tetragonal AlPdCaSi₂ [I4̄m2], (100) surface plane, 4.1 Å film | DFT (PBEsol) | density of states within about 0.2 eV of the Fermi level: 0.274 states/eV per atom
Cu2GeS3 [Imm2] | DFT (r2SCAN) | density of states within about 0.2 eV of the Fermi level: 0.062 states/eV per atom